Computed values

Heusler MnNi₂Ge(110), 8.2 Å thick film
functional: DFT-PBEsol
density of states within about 0.2 eV of the Fermi level: 0.669 states/eV per atom
spin polarisation near the Fermi level: -21.05 %
largest spin moment on one atom: 3.857 μB

ordered In₀.₅Ga₀.₅Sb(112̄0) (space group P3m1), 4.5 Å thick film
functional: DFT-PBEsol
ionization energy: 5.1 eV